Calculated properties

r²SCAN run on CoAl (Pm-3m), cleavage on the (111) plane, cut between atomic planes 0.81 Å apart, with Al outermost on one side and Co on the other (remark: alternating moments, which are left out, would lower it) finished: rigid separation energy (at a rigid opening of 0.45 Å) = 1.115 J/m², rigid separation energy (at a rigid opening of 0.6 Å) = 1.700 J/m², rigid separation energy (at a rigid opening of 0.8 Å) = 2.475 J/m², rigid separation energy (at a rigid opening of 1.05 Å) = 3.355 J/m²
r²SCAN run on ruthenium aluminide (Pm-3m, cubic), decohesion at a (110) layer of aluminum atoms substituting for ruthenium, 1.99 Al per nm² or 1 per 4 primitive cells of the plane, neutral cell, cut between atomic planes 2.11 Å apart, with Ru and Al outermost on both sides (remark: r2SCAN probably overstates the clean faces' magnetism) finished: rigid separation energy (at a rigid opening of 2.2 Å) = 4.260 J/m², rigid separation energy (rigidly separated, far apart) = 4.624 J/m²